β-Si3N4 (space group P63/m), Mn on Si's site, charge 0, spin 3/2, about Cs symmetry, nucleus: N with 2 Si at 1.69 to 1.72 Å and 1 Mn at 1.85 Å, 1.85 Å from the atom with the most spin, mean of 2 alike; r²SCAN on HSE06 geometries (remark: in a test radical the isotropic part was over 25% off the all-electron value); isotropic ¹⁴N hyperfine coupling a: 3.25 MHz; axial ¹⁴N hyperfine coupling b (A∥ = a + 2b): 0.87 MHz